Simulation summary

PBEsol run on Zn2GaScIn2O8 in Pm finished: energy of mixing ΔE_mix (reference states: InGaZnO4 and InScZnO4, both in space group R3m) = -0.840 meV atom⁻¹